Simulation summary

Formula	Symmetry	Case	Functional	Remark	IP [eV]	experiment
rhombohedral In2O3	-	(0001)-oriented surface, t_film = 7.3 Å	HSE06@PBE	-	7.90	In2O3 (Ia-3): ionisation energy 8.15 eV
cubic CaMgGe (calcium magnesium germanide)	F-43m	(110)-oriented surface, t_film = 14.4 Å	DFT-PBE	-	3.65	-
InN (indium nitride)	-	(10-10)-oriented surface, t_film = 9.3 Å	PW91	-	5.13	-
GeSb2SeTe3	-	atomically thin sheet	DFT-PBE	doubtful	5.04	-